According to PBE+D3, a (11-20)-oriented trigonal GeSi3C3Sn surface (space group P3m1) (film thickness 6.7 Å) has a DOS within ~0.2 eV of EF of 0.275 states/eV per atom.
At the GGA-PBEsol level, a (110)-oriented orthorhombic ZrMoSi surface (space group Fmmm) (film thickness 8.8 Å) shows a DOS within ~0.2 eV of EF of 0.928 states/eV per atom.
According to GGA-PBE, a (110)-oriented cubic Ni2Si surface (space group Fm-3m) (film thickness 13.2 Å) has a DOS within ~0.2 eV of EF of 0.575 states/eV per atom.
At the GGA-PBE level, a (001)-oriented cubic NiAl surface (space group P213) (film thickness 6.9 Å) shows a DOS within ~0.2 eV of EF of 0.499 states/eV per atom.
According to revPBE+D3(BJ), a (11-20)-oriented rhombohedral AgSbTe2 surface (film thickness 6.5 Å) has a DOS within ~0.2 eV of EF of 0.418 states/eV per atom.
According to GGA-PBEsol, a (0001) slab of Pt2Rh (thickness ≈ 14 Å, indexed as {111} in the underlying cubic cell, Ni substituted for the outermost Pt) has a DOS within ~0.2 eV of EF of 2.005 states/eV per atom, a spin polarisation near the Fermi level of -24.12 % and a maximum atom-resolved spin moment of 0.883 Bohr magnetons.
According to r²SCAN, gamma-TiCu (space group P4/nmm) has a DOS within ~0.2 eV of EF of 0.580 states/eV per atom and an average vF of 3.929 10⁵ m/s.
According to DFT-LDA, a (100) slab of CaCO (t ≈ 9 Å, outermost C atoms replaced with B) has a DOS within ~0.2 eV of EF of 0.463 states/eV per atom.
At the GGA-PBE level, the (100) surface of TiMoC (space group I-4m2) (4.3 Å film) shows a DOS within ~0.2 eV of EF of 0.717 states/eV per atom.
At the rev-vdW-DF2 level, a (11-20)-oriented hexagonal AgCu2Sn surface (space group P-6m2) (film thickness 4.1 Å) shows a DOS within ~0.2 eV of EF of 0.362 states/eV per atom.
According to GGA-PBEsol, a (100)-oriented orthorhombic Ru2NiAl3 surface (space group Cmmm) (film thickness 4.1 Å) has a DOS within ~0.2 eV of EF of 0.966 states/eV per atom.
At the RPBE level, a (110)-oriented monoclinic Li3Mg2 surface (space group C2/m) (film thickness 9.1 Å) (remark: doubtful) shows a DOS within ~0.2 eV of EF of 0.522 states/eV per atom.
At the LDA (VWN) level, a (100)-oriented monoclinic NiCu4 surface (space group C2/m) (film thickness 10.7 Å) shows a DOS within ~0.2 eV of EF of 0.482 states/eV per atom.
According to GGA-PBEsol, L10 FeNi has a DOS within ~0.2 eV of EF of 0.632 states/eV per atom, an average vF of 4.613 10⁵ m/s, a spin polarisation near the Fermi level of -33.15 % and a maximum atom-resolved spin moment of 2.565 Bohr magnetons. Experiment gives Fe0.5Ni0.5 (alloy, Fm-3m) an ordered moment of 2.54 μB (single crystal, for Fe, 300 K, disordered, neutron scattering).
According to GGA-PBEsol, the (100) surface of Ti2Mo2CN (space group I-4m2) (8.4 Å film) has a DOS within ~0.2 eV of EF of 0.734 states/eV per atom.
According to DFT-LDA, a (001)-oriented orthorhombic FeB surface (space group Cmcm) (film thickness 5.9 Å) has a DOS within ~0.2 eV of EF of 0.860 states/eV per atom, a spin polarisation near the Fermi level of -56.83 % and a maximum atom-resolved spin moment of 1.532 Bohr magnetons.
According to GGA-PBE, a (010)-oriented orthorhombic CuSe2 surface (space group Pnnm) (film thickness 15.3 Å) has a DOS within ~0.2 eV of EF of 0.523 states/eV per atom.
At the r2SCAN+D3(BJ)-ATM+SOC level, a 2D sheet of 6R-TaS2 (3-layer stack) shows a DOS within ~0.2 eV of EF of 0.571 states/eV per atom.
At the GGA-PBE level, the (010) surface of TiMo3CN (space group Imm2) (4.2 Å film) shows a DOS within ~0.2 eV of EF of 0.659 states/eV per atom.
According to GGA-PBEsol, a (001) slab of manganosite (MnO) (film thickness 4.3 Å) (remark: not the ground state) has a DOS within ~0.2 eV of EF of 0.353 states/eV per atom, a spin polarisation near the Fermi level of -12.86 % and a maximum atom-resolved spin moment of 4.265 Bohr magnetons.
At the optB86b-vdW level, cubic MoCoSi (space group F-43m) shows a DOS within ~0.2 eV of EF of 1.347 states/eV per atom, an average vF of 1.853 10⁵ m/s, a spin polarisation near the Fermi level of 35.02 % and a maximum atom-resolved spin moment of 0.357 Bohr magnetons.
According to r²SCAN, black As has a DOS within ~0.2 eV of EF of 0.063 states/eV per atom.
At the GGA-PBE level, the (110) surface of MoPt2-type VPt2 (space group Immm) (8.9 Å film) shows a DOS within ~0.2 eV of EF of 1.203 states/eV per atom.
At the SCAN level, a (111) slab of Al (ca. 9 Å thick) shows a DOS within ~0.2 eV of EF of 0.435 states/eV per atom.
At the GGA-PBEsol level, a (001)-oriented triclinic Na2LiNi3O6 surface (space group P-1) (film thickness 18.6 Å) (remark: doubtful) shows a DOS within ~0.2 eV of EF of 0.220 states/eV per atom and a spin polarisation near the Fermi level of 94.42 %.
At the GGA-PBEsol level, rhombohedral ZnSiP2 (space group R3m) shows a DOS within ~0.2 eV of EF of 0.144 states/eV per atom.
At the r²SCAN level, a (010)-oriented orthorhombic ZrTiC2 surface (space group Pmmn) (film thickness 4.5 Å) (remark: doubtful) shows a DOS within ~0.2 eV of EF of 0.117 states/eV per atom.
At the GGA-PBE level, orthorhombic Ni2GeSi (space group Pmc21) shows a DOS within ~0.2 eV of EF of 0.281 states/eV per atom.
At the rev-vdW-DF2 level, a (100)-oriented orthorhombic TaNiSi2 surface (space group Pmn21) (film thickness 4.1 Å) shows a DOS within ~0.2 eV of EF of 0.601 states/eV per atom.
At the GGA-PBEsol level, the (100) surface of D022 TiAl3 (space group I4/mmm) (7.6 Å film) shows a DOS within ~0.2 eV of EF of 0.744 states/eV per atom.
According to GGA-PBEsol, the (110) surface of WAs (space group I41md) (3.5 Å film) has a DOS within ~0.2 eV of EF of 1.094 states/eV per atom.
According to DFT-LDA, a (001)-oriented rock-salt ZrN surface (film thickness 9.2 Å) has a DOS within ~0.2 eV of EF of 0.442 states/eV per atom.